DFT (r2SCAN) gives the (31-2) surface plane of monoclinic Zr₄N₅ (C2/m) (terminated by N over Zr₄N₃) a workfunction of 2.51 eV. DFT (r2SCAN) gives the (10-11) surface plane of rhombohedral Sc₄PdAgZn₂ (R-3m) (terminated by Sc over Zn, Sc and Pd) a workfunction of 3.35 eV. DFT (r2SCAN) gives the (10-11) surface plane of trigonal BaYPt₂Zn₂ (P-3m1) (terminated by Y over Pt) a workfunction of 2.85 eV. DFT (r2SCAN) gives the (110) surface of CrB-type YCo (Cmcm) (ending in Y over Co) a workfunction of 2.70 eV. DFT (r2SCAN) predicts that the (001) surface plane of tetragonal FeCo₂Al₃ (P4/mmm) (terminated by Al over Co, Al and Co) has a workfunction of 4.00 eV. DFT (r2SCAN) predicts that the (01-12) surface of NdAu3Al7 (R-3c) (ending in Al over Al and AuAl) has a workfunction of 4.00 eV. r2SCAN+rVV10 predicts that the (101) surface plane of tetragonal AgCuHgSnTe₄ (I-4) (terminated by a half layer of Te over Ag, Te and Sn) has a workfunction of 5.21 eV. DFT (r2SCAN) predicts that the (110) surface of MnV5O12 (C2) (ending in O over V) has a workfunction of 4.84 eV. DFT (r2SCAN) gives the (100) surface plane of orthorhombic YPdGa (Pnma) (terminated by a half layer of Y over Y) a workfunction of 2.84 eV. DFT (r2SCAN) gives the (100) surface plane of monoclinic CoTi₂S₄ (C2/m) (terminated by 2 S over Ti) a workfunction of 5.63 eV. DFT (r2SCAN) predicts that the (100) surface plane of orthorhombic Hf₂Al₃ (Fdd2) (terminated by HfAl over Al) has a workfunction of 3.95 eV. DFT (r2SCAN) gives the (0001) surface plane of trigonal ordered Ba₀.₅Sr₀.₅GaSi (P-3m1) (terminated by a half layer of Ba over Ga) a workfunction of 2.12 eV. DFT (r2SCAN) gives the (001) surface plane of orthorhombic Gd₂Ni₂In (Cmmm) (terminated by 2 Gd over Ni₂In) a workfunction of 3.02 eV. DFT (r2SCAN) predicts that the (100) surface plane of tetragonal Mg₅Zn (P4/mmm) (terminated by 3 Mg over Mg₂Zn) has a workfunction of 3.62 eV. DFT (r2SCAN) predicts that the (10-10) surface plane of hexagonal Nb₂Mn₃Ni (P6₃/mmc) (terminated by Mn over 2 Nb) has a workfunction of 4.01 eV. DFT (r2SCAN) gives the (11-20) surface plane of hexagonal Nb₇Ru₆B₈ (P6/m) (terminated by Nb (out of NbB) over Nb, B (out of NbB) and Ru) a workfunction of 3.92 eV.